We ran HSE06 on r²SCAN geometries on an H atom (neighbours In at 1.97 Å (which has 5 O), In at 2.05 Å (5 O); nearest O at 2.55 and 2.66 Å) at an O vacancy holding one H (charge +1; as H on metal; the missing O was bonded to 3 In; nearest metals In at 2.0 Å, In at 2.1 Å, In at 2.3 Å, Zn at 2.8 Å and Ga at 3.3 Å) in amorphous phase of In-Ga-Zn-O with 3:1:1 cation stoichiometry (remark: such values missed their lab check, which had only other elements; a learned potential made the glass; includes a lasting rearrangement of the glass) and found that its nuclear quadrupole coupling constant C_Q of ²H is 0.050 MHz and its asymmetry η_Q of the quadrupole coupling tensor is 0.06.